Compound; System; Functional; Remark; Lower bound of log10 of the TiN(100)-to-Si3N4 uptake-rate ratio at 150 °C; Lower bound of log10 of the TiN(100)-to-Si3N4 uptake-rate ratio at 250 °C; Lower bound of log10 of the TiN(100)-to-Si3N4 uptake-rate ratio at 350 °C; Upper end of the estimated range of log10 of the TiN(100)-to-Si3N4 uptake rate ratio at 150 °C; Upper end of the estimated range of log10 of the TiN(100)-to-Si3N4 uptake rate ratio at 250 °C; Upper end of the estimated range of log10 of the TiN(100)-to-Si3N4 uptake rate ratio at 350 °C
bare TiN(100) surface relative to an amorphous Si3N4 surface with NH2 and NH densities of 4.3 and 4.3 nm⁻²; "initial uptake of tricarbonyl(trimethylenemethane)ruthenium after the inhibitor butylamine (100 Pa; a layer with a one-molecule gap in each cell wherever it stays), under 10 Pa of precursor"; transition-state theory on optB88-vdW//r2SCAN+rVV10 (no better than guessing on published processes); "r2SCAN+rVV10 missed its lab check on sticking probabilities; first steps on ideal surfaces, not a film's selectivity; one patch of a glass that a learned potential made; the limits are for a further step that takes 1 s or no time; the slab has a lower form; this approach missed its lab check on selectivity; uptake on Si3N4 is rough; uptake on TiN(100) is rough"; -19.7; -16.4; -13.3; -12.9; -10.9; -8.8